DFT results

With HISS, we obtain for an O vacancy with 2 H atoms added near the interface between Al2O3 and In0.5Ga0.5As(110) (0.3 Å into the amorphous Al2O3 from interface 1, the upper (110) face of In0.5Ga0.5As against Al2O3) (remark: one site in one model; includes a wider rearrangement of the stack; not checked against measurements) a passivation reaction energy (negative if exothermic) exchanging atoms with H2 molecules (Fermi level at mid-gap of In0.5Ga0.5As) of -0.10 eV. Calculations on an O vacancy with added H near the interface of amorphous Al2O3 on monolayer MoS2 (1.5 Å into the amorphous Al2O3 from interface 1) with r2SCAN+rVV10 (remark: one site in one model; includes a wider rearrangement of the stack; a lower structure may be missing; the passivant doesn't stay bonded at the defect; an unsure charge correction; its depth differs with its charge; not checked against measurements) yield a passivation reaction energy (negative if exothermic) exchanging atoms with H2 molecules (Fermi level at mid-gap of monolayer MoS2) of -0.71 eV.